When Ag$_{2}$Cr$_{3}$Se$_{5}$STe (space group P31m) is calculated with MACE-MPA-0 (machine-learned potential), the formation energy is -0.31 eV/atom.
When ordered AlP$_{0.5}$Sb$_{0.125}$As$_{0.375}$ (space group R3m) is calculated with GGA-PBEsol, the formation energy is -0.43 eV/atom.
As measured, SiO2 (phase not stated) has a formation enthalpy of -911 kJ/mol. We ran r²SCAN+D3(BJ) on β-tridymite SiO$_{2}$ and found that its formation energy is -3.00 eV/atom.
When Y3InGa2N6 (space group Cm) is calculated with r²SCAN+SOC (remark: doubtful: it includes the strain energy of another functional's geometry), the formation energy is -0.93 eV/atom.
We ran GGA-PBEsol on ScVTa2O8 (space group Imm2) and found that its formation energy is -2.90 eV/atom.
When PtPdS$_{4}$ (space group P2/m) is calculated with MACE-MPA-0 (machine-learned potential) (remark: doubtful: it includes the strain energy of another functional's geometry), the formation energy is -0.22 eV/atom.
We ran PBE+D3 on In$_{2}$AlSb$_{3}$ (space group I-4m2) (remark: doubtful: it includes the strain energy of another functional's geometry) and found that its formation energy is -0.11 eV/atom.
We ran GGA-PBE on Li2TaNbO6 (space group C2/m) (remark: doubtful: it includes the strain energy of another functional's geometry) and found that its formation energy is -2.59 eV/atom.
Experimentally, BeF2 (phase not stated) has a formation enthalpy of -1027 kJ/mol, or -3.548 eV/atom (298 K). When BeF2 (space group P6222) is calculated with GGA-PBEsol, the formation energy is -3.26 eV/atom.
We ran vdW-DF-cx on W2MoS3Se3 (space group Cm) (remark: doubtful: it includes the strain energy of another functional's geometry) and found that its formation energy is -0.80 eV/atom.
We ran GGA-PBE on Ti2NbN3 (space group I4/mmm) (remark: doubtful: it includes the strain energy of another functional's geometry) and found that its formation energy is -1.45 eV/atom.
We ran GGA-PBEsol on Ga$_{2}$NP (space group Pmn2$_{1}$) and found that its formation energy is -0.30 eV/atom.
When ordered Zr$_{0.5}$Ti$_{0.5}$Si$_{2}$ (space group Pmmn) is calculated with GGA-PBEsol (remark: doubtful: it includes the strain energy of another functional's geometry), the formation energy is -0.71 eV/atom.
We ran DFT-LDA on AlGaO$_{3}$ (space group R-3) and found that its formation energy is -2.94 eV/atom.
We ran GGA-PBEsol on ordered Cd$_{2}$Sn$_{0.5}$Si$_{0.5}$O$_{4}$ (space group F-43m) and found that its formation energy is -1.51 eV/atom.
When IrRuO$_{4}$ (space group Cmmm) is calculated with SevenNet-l3i5 (machine-learned potential), the formation energy is -0.90 eV/atom.
When ordered Hf$_{0.5}$Ti$_{0.5}$SSe (space group P2/m) is calculated with DFT-LDA (remark: doubtful: it includes the strain energy of another functional's geometry), the formation energy is -1.38 eV/atom.
When Rb$_{5}$H$_{4}$Cl (space group I4/mmm) is calculated with r²SCAN (remark: doubtful: it includes the strain energy of another functional's geometry), the formation energy is -0.58 eV/atom.
When ordered Bi$_{2}$Sb$_{2}$Te$_{1.5}$Se$_{1.5}$ (space group Cm) is calculated with GGA-PBEsol (remark: doubtful: it includes the strain energy of another functional's geometry), the formation energy is -0.14 eV/atom.
When a sheet of NbSSe (space group R3m) (1-layer slab) is calculated with PET-OMAD-S (machine-learned potential) (remark: doubtful: it includes the strain energy of another functional's geometry), the formation energy is -0.99 eV/atom.
We ran GGA-PBEsol on Zn$_{2}$CdSn$_{3}$O$_{6}$ (space group Cm) and found that its formation energy is -1.31 eV/atom.
We ran GGA-PBE on LaScY2O6 (space group R3) and found that its formation energy is -3.49 eV/atom.
When MgHfTiO$_{5}$ (space group Amm2) is calculated with SCAN (remark: doubtful: it includes the strain energy of another functional's geometry), the formation energy is -3.50 eV/atom.
Experiment gives RuSi (phase not stated) a formation enthalpy of -84.5 kJ/mol (298 K). We ran optB88-vdW on B2 RuSi (remark: doubtful: it includes the strain energy of another functional's geometry) and found that its formation energy is -0.37 eV/atom.
We ran r²SCAN+rVV10 on a sheet of CrSiTe$_{3}$ (space group R-3) (1-layer slab) (remark: doubtful: it includes the strain energy of another functional's geometry) and found that its formation energy is -0.25 eV/atom.
We ran GGA-PBE on orthorhombic CsPbBr$_{3}$ (remark: doubtful: it includes the strain energy of another functional's geometry) and found that its formation energy is -1.40 eV/atom.
We ran MACE-MPA-0 (machine-learned potential) on a sheet of SnO (space group Pmn2$_{1}$) (1-layer slab) (remark: doubtful: it includes the strain energy of another functional's geometry) and found that its formation energy is -1.30 eV/atom.
We ran MACE-MPA-0 (machine-learned potential) on Mg$_{2}$SnZnO$_{4}$ (space group P4/mmm) and found that its formation energy is -1.79 eV/atom.
We ran DFT-LDA on Ag5W3 (space group Im-3m) (remark: doubtful: it includes the strain energy of another functional's geometry) and found that its formation energy is 1.04 eV/atom.
When TiSiO$_{4}$ (space group Cmmm) is calculated with DFT-LDA, the formation energy is -3.17 eV/atom.
We ran vdW-DF-C09 on SnSb$_{2}$Se$_{2}$Te$_{2}$ (space group R3m) (remark: doubtful: it includes the strain energy of another functional's geometry) and found that its formation energy is -0.24 eV/atom.
We ran SevenNet-l3i5 (machine-learned potential) on TiSnS3Se (space group Pm) (remark: doubtful: it includes the strain energy of another functional's geometry) and found that its formation energy is -0.77 eV/atom.